TiO2 (anatase, 8 f.u.) with Ti partially replaced by 1 Dy and 1 Ta, relaxed to zero stress, lowest-energy configuration sampled by HSE06 on r²SCAN+rVV10 geometries (remark: the same calculation in r2SCAN+rVV10 missed its lab check; these methods wrongly put other TiO2 phases below rutile) → energy difference ΔE relative to the rutile structure -104.1 meV per formula unit